[DFT-r2SCAN] Ir₄Pt₄BeSi₃ (space group P-43m, no. 215): hardening of the highest Raman-active phonon for 1% linear compression = 29.3 cm-1
[DFT-r2SCAN] Cu2BeSiSe4 (space group I-42m): hardening of the highest Raman-active phonon for 1% linear compression = 19.1 cm-1